Computed values

| compound | space group | system | method | remark | A(¹³C) principal value (smallest in magnitude) [MHz] | ¹³C hyperfine principal value A$_{2}$ (intermediate in magnitude) [MHz] | A(¹³C) principal value (largest in magnitude) [MHz] | core-polarization contribution to the ¹³C isotropic hyperfine coupling constant [MHz] |
|---|---|---|---|---|---|---|---|---|
| 3C-silicon carbide | #216 | platinum dopant on a silicon site, 3C polytype, charge 0, spin 1, about Cs symmetry, nucleus: C with 4 Si at 1.88 to 1.89 Å, 4.76 Å from the atom with the most spin, mean of 4 alike, the higher in isotropic coupling's size of 2 such | HSE06 | the ground state is unsure | 4.51 | 4.54 | 6.87 | -0.63 |
| cubic diamond (carbon) | - | selenium at a substitutional site, charge +1, spin 1/2, about Cs symmetry, nucleus: C with 3 C at 1.50 to 1.53 Å and 1 Se at 1.79 Å, 1.79 Å from the atom with the most spin | HSE06 | - | 55.4 | 56.9 | 92.0 | -12.9 |
| BN | F-43m | C on N's site next to a vacancy of B, charge -1, spin 1/2, about Cs symmetry, nucleus: C with 3 B at 1.56 Å, part of the defect, 2.75 Å from the atom with the most spin | HSE06 | - | 5.08 | 8.27 | -11.0 | 1.68 |
| m-zirconia | - | silicon-carbon pair (Si$_{Zr}$–C$_{O}$), charge -1, spin 1/2, on the O site with 4 Zr at a mean 2.21 Å, about C1 symmetry, nucleus: C with 1 Si at 1.86 Å and 3 Zr at 2.35 to 2.57 Å, part of the defect and with the most spin | HSE06 | this charge is never the stable one | -10.1 | -13.1 | 166 | -69.3 |